r²SCAN gives the C-H pair (C_i–H_i) in 4H-SiC (4H, q = +1, C site (4 × Si at 1.88–1.90 Å)) (remark: such values missed their lab check) an initial-state C 1s core-level binding energy shift relative to the pristine crystal for an atom 0.5 Å from the defect center of 1.12 eV, an initial-state C 1s core-level binding energy shift relative to the pristine crystal for an atom 1.6 Å from the defect center of 1.73 eV, a C 1s ΔBE (initial state, defective minus perfect crystal, 2-atom average at 2.3 Å from the defect center) of 0.42 eV, a C 1s ΔBE (initial state, defective minus perfect crystal, 2-atom average at 2.7 Å from the defect center) of 0.55 eV, an initial-state C 1s core-level binding energy shift relative to the pristine crystal for an atom 3.2 Å from the defect center of 0.40 eV and a C 1s binding energy shift from the defect-free crystal in the initial-state approximation, for one atom 3.3 Å from the defect centre (lower value of 2 site types at this distance) of 0.45 eV.